DFT results

According to r2SCAN, Ca2Pt4Ga3Sn (P-4m2) has an elastic constant (C66) of 43.6 GPa. According to r2SCAN+U, CaCoO(AsO4) (P212121) has an elastic constant (C44) of 48.3 GPa, an elastic constant (C55) of 47.7 GPa and an elastic constant (C66) of 46.3 GPa. At the r2SCAN+U level, orthorhombic ErVO3 shows an elastic constant (C11) of 355 GPa, an elastic constant (C12) of 148 GPa, an elastic constant (C13) of 162 GPa, an elastic constant (C22) of 323 GPa, an elastic constant (C23) of 123 GPa and an elastic constant (C33) of 304 GPa. According to r2SCAN, Zr2Mn3Al (C2/m) has an elastic constant (C11) of 186 GPa, an elastic constant (C12) of 20.6 GPa, an elastic constant (C13) of 38.8 GPa, an elastic constant (C22) of 211 GPa, an elastic constant (C23) of 37.9 GPa and an elastic constant (C33) of 214 GPa. According to r2SCAN, BaSr4Zn (P4/mmm) has an elastic constant (C11) of 33.2 GPa. At the r2SCAN level, MgPtTaO6 (P42nm) shows an elastic constant (C44) of 55.7 GPa. At the r2SCAN level, Au2GaBi (Pmmn) shows an elastic constant (C44) of 16.0 GPa. According to r2SCAN, TiFeAl (Cmcm) has an elastic constant (C22) of 140 GPa. At the r2SCAN level, V14MoRh (P4/mmm) shows an elastic constant (C44) of 37.1 GPa and an elastic constant (C66) of 33.5 GPa.